At the r2SCAN meta-GGA level, a sheet of In2SeS (remark: doubtful: the cell and its end members may not have kept one structure) shows an enthalpy of mixing from the two-dimensional end members InSe and InS of the same structure type of 2.094 meV atom⁻¹.